Task: estimate the DFT-LDA result for In2AlP2As (I-4m2, tetragonal) (under biaxial strain of +0.8% in the (001) plane).
Answer: calculated min. direct gap 0.961 eV

Q: What does hybrid DFT (HSE06) give for InO (indium oxide) (I4/mmm, tetragonal) (under biaxial strain of +1% in the (001) plane)?
A: The calculated min. direct gap is 1.464 eV.